DFT results

biaxially strained (+1.5%) clean Si(001)-(2×1), reaction In (second layer) + Si (top layer) → In (top layer) + Si (second layer) (direct exchange between the top two layers; the two bonded atoms swap places directly, with no adatom or vacancy to help), 2.44 nm² cell by r²SCAN+rVV10 → zero-point correction to the activation barrier -0.04 eV, zero-point energy correction to the reaction energy 0.01 eV
the reaction CH3NC* → CH2NC* + H* on Ir(111) by rev-vdW-DF2 → C-H bond length in the transition state (breaking bond) 1.76 Å, rigid-slab imaginary frequency at the first-order saddle point, given as a positive number 493 1/cm, net atomic Bader charges summed over the adsorbate in the transition state -0.37 e, ΔE_ZPE‡ for the forward reaction -0.17 eV
Pt_5 cluster on the clean wurtzite ZnO(10-10) surface, lowest form found, unreacted with the surface by PBEsol (remark: the same calculation in r2SCAN+rVV10 missed its lab check) → −E_form per atom of the adsorbed cluster, relative to isolated adatoms (positive = stable) 1.54 eV, formation energy per atom with respect to bulk metal 1.72 eV
isolated Y⁰–Ag⁰ atom pair, lowest electronic state found, head-on collision, by centre-of-mass energy by scalar-relativistic r²SCAN (remark: not checked against measurements) → closest-approach distance at 1 eV 2.049 Å, closest-approach distance at 3 eV 1.916 Å, closest-approach distance at 10 eV 1.683 Å, closest-approach distance at 30 eV 1.432 Å, closest-approach distance at 100 eV 1.153 Å, closest-approach distance at 300 eV 0.917 Å
H-transfer step from adsorbed CH3C(CH)N to the Mo(111) surface, CH3C(CH)N* → CH2C(CH)N* + H* by optB88-vdW//rev-vdW-DF2 (remark: not checked against measurements) → reaction energy relative to isolated adsorbed species, without coadsorbate interactions 0.20 eV
an isolated pair of neutral Zn and Bi atoms, lowest electronic state found, relative to the separate atoms by scalar-relativistic Hartree-Fock (remark: not checked against measurements; lacks spin-orbit coupling, which matters here) → pair potential V(r) at r = 1.8 Å 8.153 eV, pair potential V(r) at r = 2 Å 4.140 eV, pair potential V(r) at r = 2.2 Å 1.994 eV, pair potential V(r) at r = 2.4 Å 0.925 eV, pair potential V(r) at r = 2.6 Å 0.450 eV, pair potential V(r) at r = 2.8 Å 0.257 eV
Pd2Si in P-62m, O atoms randomly occupying interstitial sites, 12.2 per 100 lattice sites by r²SCAN on PBEsol geometries (remark: from only two cells; the lattice partly rebuilt itself on relaxing; a cell changed shape, which a film might not allow) → N(E_F) 0.27 states/(eV atom)
S-for-Si substitution at the CSL interface of tetragonal WSi2(110) and TiN(111) (Ti-terminated), one solute atom per 0.71 nm², matched at 4:9 surface cells, rotated by 0.2°, TiN strained by 1.2% and 0.4% by PBEsol (remark: the same calculation in r2SCAN missed its lab check; an idealized interface, with no sites tried inside the TiN; the conductor would break within itself first) → Rice-Wang change in work of separation per solute atom, solute on the TiN fracture surface (negative if embrittling) -2.30 eV
wz-AlN with a cation-site Lu concentration of 33.3%, (0001) film at -1% biaxial strain, one quasi-random Al32Lu16N48 cell, single domain by r2SCAN (remark: not checked against measurements) → piezoelectric coefficient e33 1.81 C/m2, piezoelectric coefficient e31 -0.72 C/m2, piezoelectric coefficient e15 -0.37 C/m2, piezoelectric modulus e31,f of a laterally clamped film -1.65 C/m2
an O vacancy in amorphous In-Ga oxide (In:Ga = 3:1), 180-atom sample no. 3 by HSE06 (relaxed in HSE06) + transition-state theory with r²SCAN prefactors (remark: a learned potential made the glass; not checked against measurements) → lg(D / cm² s⁻¹) at 100 °C for q = +2 -18.5, lg(D / cm² s⁻¹) at 200 °C for q = +2 -14.8, lg(D / cm² s⁻¹) at 300 °C for q = +2 -12.4, lg(D / cm² s⁻¹) at 400 °C for q = +2 -10.8
bare CoSi2(111) with the surface stacking sequence Si/Co/Si, reaction H2 → H* + H*, 1.10 nm² cell, gas at 10 Pa by transition-state theory on rev-vdW-DF2//r²SCAN+rVV10 (remark: r2SCAN+rVV10 missed its lab check on barriers; assumes that the H is carried off) → log10(net TOF / s⁻¹) at 150 °C, without competing reactions -0.5, log10(net TOF / s⁻¹) at 250 °C, without competing reactions 0.6, log10(net TOF / s⁻¹) at 350 °C, without competing reactions 1.3, log10(net TOF / s⁻¹) at 450 °C, without competing reactions 1.8
an extra Cu atom in organosilicate glass (SiCOH) with one methyl group to three Si, charge +1, mean over cells by PBEsol on r²SCAN geometries (remark: not checked against measurements; the glass is a bond-switching model) → E_m (10 Å, from lowest-energy site) 0.63 eV
I/Ag(111) with 10.4 I atoms nm⁻² adsorbed on the originally clean surface, removal of one surface atom as AgI(g), 0.86 nm² cell by rev-vdW-DF2//r²SCAN+rVV10 (remark: not checked against measurements; a rebuilt layer, which a real surface needn't reach; an upper bound) → removal energy at the easiest site found, with any ligands taken from the surface 2.11 eV
2H-WS2 (P63/mmc) with As on 1.56% of the S sites (5.7×10²⁰ cm⁻³), bulk layered crystal, periodic array of neutral dopants, at the undoped r2SCAN+rVV10 lattice, no spin-orbit coupling by LAK on r²SCAN+rVV10 geometries (remark: the same calculation in HSE06 missed its lab check) → calculated ΔE_g (undoped host, same hole density, jellium background) 0.003 eV, optical effective mass of the undoped host with the same number of holes in a jellium background 0.744 m0, unscreened plasma energy of the undoped host at the same hole concentration with a jellium background 1.03 eV
first transition state in the aqueous cleavage of the Si-Si bond of Si(OH)3-SiH3 (a cluster model of silicon) by HO2⁻ (keeping its O-O bond), 3 further explicit waters, etchant at 1 mol/L, associative path; at this point: Si-O forms by B3LYP-D4/C-PCM → length of the Si–Si bond to the leaving group 2.329 Å, magnitude of the imaginary frequency ν‡ 85 1/cm, forming Si–O bond distance 2.390 Å, forming bond–leaving group bond angle 75 °
L12 CuAu3, (110) top surface, current along [001], single crystal with fully diffuse surfaces by r²SCAN + a Boltzmann size-effect model (remark: not checked against measurements; its bulk resistivity comes from a calculation that missed its lab check) → ρ(295 K) of a square wire, w = h = 5 nm 26.3 micro-ohm cm, ρ(295 K) of a square wire, w = h = 10 nm 15.6 micro-ohm cm, ρ(295 K) of a square wire, w = h = 20 nm 10.1 micro-ohm cm
ZrCuGeAs in P4/nmm, r2SCAN structure by r²SCAN with spin–orbit coupling + Boltzmann transport with a constant mean free path (remark: the same calculation in r2SCAN missed its lab check; a component's sign depends on the scattering that is assumed; so anisotropic that a polycrystal's value can lie far from the mean) → low-field Hall coefficient R_0 for H ∥ a at T = 295 K -18.0 ×10⁻¹⁰ m³/C, normal Hall coefficient at 295 K in a weak magnetic field parallel to c (negative for n-type conduction) -0.660 ×10⁻¹⁰ m³/C, ordinary Hall effect (OHE) coefficient averaged over orientations at 295 K (weak field, negative for electrons) -12.2 ×10⁻¹⁰ m³/C
amorphous phase of In-Ga-Zn-O with 5:1:6 cation stoichiometry, H atom (of a hydroxyl; nearest O at 0.992 and 1.71 Å; its O has Zn at 2.07 Å (which has 4 O), Zn at 2.11 Å (4 O), In at 2.23 Å (5 O)) at interstitial H (charge -1; as a hydroxyl; nearest metals Zn at 2.1 Å, In at 2.4 Å, Zn at 2.5 Å, Zn at 2.6 Å and Zn at 2.9 Å) by r2SCAN (remark: such values missed their lab check, which had only other elements; a learned potential made the glass; the structure isn't a minimum in HSE06; it may ionize in a larger cell; metals trap two of the electrons, and in HSE06 such forms are almost never as stable as charge +1; includes a lasting rearrangement of the glass) → ²H NMR quadrupolar coupling parameter C_Q 0.210 MHz, electric-field-gradient (EFG) asymmetry η 0.07
amorphous InGaZnO4 surface at a coverage of 6.9 OH per nm², F atom (in F6Mo; bonded to Mo; one of 3 alike) of reacted MoF6 (turned into F6MoO (with O from the slab, on In and Zn)), coverage 0.86 per nm² by r²SCAN on r²SCAN+rVV10 geometries (remark: one small patch, and a learned potential made the glass; the surface is metastable, as it has a lower form; other products may be lower) → Q_Bader of F (ground state) -0.56 e, initial-state ΔBE(F 1s) range across like atoms (max − min) 0.28 eV
isolated As⁰–Y⁰ atom pair, lowest electronic state found, relative to the separate atoms by scalar-relativistic Hartree-Fock (remark: not checked against measurements) → pair potential V(r) at r = 0.7 Å 630.5 eV, pair potential V(r) at r = 0.8 Å 383.9 eV, pair potential V(r) at r = 0.9 Å 247.3 eV, pair potential V(r) at r = 1 Å 164.4 eV, pair potential V(r) at r = 1.1 Å 110.6 eV, pair potential V(r) at r = 1.2 Å 74.40 eV
the reaction SiHCl2* → SiHCl* + Cl* on CsCl-type RuSi(110) by non-spin-polarized r²SCAN+rVV10//rev-vdW-DF2 (remark: the same calculation in rev-vdW-DF2 missed its lab check; these minima needn't be the lowest) → forward barrier height from the neighbouring reactant-side minimum to the transition state 0.785 eV, reverse activation barrier from the local minimum immediately after the transition state 0.033 eV
m-HfO2, complex formed by a C-on-O substitution and a Ti-on-Hf substitution, in its lowest form at each charge by HSE06 (remark: not checked against measurements) → change in formation energy per unit tensile biaxial strain in the (001) plane for charge state +4 with the Fermi level at the valence band maximum 76 meV/%, ∂E_form/∂ε for [100] uniaxial loading with free lateral relaxation, tensile strain positive, charge +4, Fermi energy at the VBM 39 meV/%
RuAl in Pm-3m, free-standing 1.12 nm thick (111) film, 13 atomic layers, both faces Al-terminated, with 6.5 N atoms/nm² adsorbed in an ordered layer on the top face, 300 K, current along [1-21] by PBEsol on rescaled r²SCAN geometries (remark: not checked against measurements) → ballistic Landauer conductance per width 8.81 G₀/nm, ballistic Landauer conductance per cross-sectional area G/A 0.611 ×10¹⁵ S/m², ballistic conductance per unit area relative to bulk 0.445, σ/σ_bulk in the constant relaxation time approximation with τ = τ_bulk 0.199, ballistic conductance relative to the clean film along the same crystal direction 0.822
PtAl2 in Fm-3m, Al antisite on the Pt site by r2SCAN → relaxation volume in a 192-site supercell 5.3 Å3, separation between the defect atom and its nearest Al neighbour 2.65 Å, Bader net charge of the aluminum atom forming the defect -1.88 e
gaseous GeFCl, name: chlorofluorogermylene by ωB97M-V//ωB97X-D3(BJ) → change in cation energy upon geometry optimization from the neutral structure -0.28 eV, E(anion//anion) − E(anion//neutral) -0.23 eV
a-SiO2 with a surface OH coverage of 4.1 per nm², reaction Mo(CO)6 → Mo(CO)5* + CO at a full inhibitor layer of HCOOH (bound by HCOOH + OH* → CHO2* + H2O; 4.1 per nm²), 1.45 nm² cell, gas at 10 Pa by transition-state theory on optB88-vdW//r²SCAN+rVV10 (remark: not checked against measurements; an unconfirmed saddle; one patch of a glass that a learned potential made; the slab has a lower form; with estimated vibrations) → log10[k(250 °C)/s⁻¹] for the adsorbed precursor state reacting -0.5
CF2 on unpassivated, bare Ru(0001), coverage 0.99 per nm², intact by r²SCAN+rVV10 (remark: this method missed its lab check) → energy of adsorption, negative when adsorption is favorable -2.90 eV
t-phase HfO2 (P42/nmc) with 6.25% Ni (cation-site basis) and 3.12% compensating O vacancies (O-site basis), stress-free, one quasi-random Hf30Ni2O62 cell by r2SCAN (remark: not checked against measurements; the tetragonal cell is distorted, and is tetragonal only on average) → calculated VBM–CBM gap (counting any defect levels) 2.83 eV
wurtzite Al0.67Sc0.33N with Ge on 6.25% of the cation sites and compensating vacancies on 2.08% of the cation sites, stress-free, one quasi-random Al28Sc16Ge3N48 cell, single domain by HSE06 (remark: not checked against measurements) → piezoelectric coefficient e33 2.53 C/m2, piezoelectric coefficient e31 -0.54 C/m2, piezoelectric coefficient e15 -0.24 C/m2, piezoelectric modulus e31,f of a laterally clamped film -2.08 C/m2
gas-phase electron-impact dissociative ionization BCl3(OH2) + e⁻ → Cl⁺ + BCl2(OH2) + 2e⁻ by CCSD(T)//ωB97X-D3(BJ) (remark: not checked against measurements) → thermochemical onset at 0 K 17.85 eV
CH3C(O)NC on Rh(111) by RPBE//rev-vdW-DF2 (remark: the same calculation in rev-vdW-DF2 missed its lab check) → formation energy w.r.t. CH4(g) + NH3(g) + H2O(g) + H2(g) 4.65 eV
ZrNbP in Pnma, r2SCAN structure, axes b < a < c by PBEsol → ballistic-limit conductance per cross-sectional area, current crossing the (001) plane 0.425 ×10¹⁵ S/m², ballistic-limit conductance per cross-sectional area, current crossing the (100) plane 0.432 ×10¹⁵ S/m², ballistic-limit conductance per cross-sectional area, current crossing the (010) plane 0.378 ×10¹⁵ S/m², ballistic-limit conductance per cross-sectional area, current crossing the (110) plane 0.394 ×10¹⁵ S/m², ballistic-limit conductance per cross-sectional area, current crossing the (101) plane 0.434 ×10¹⁵ S/m², ballistic-limit conductance per cross-sectional area, current crossing the (011) plane 0.382 ×10¹⁵ S/m²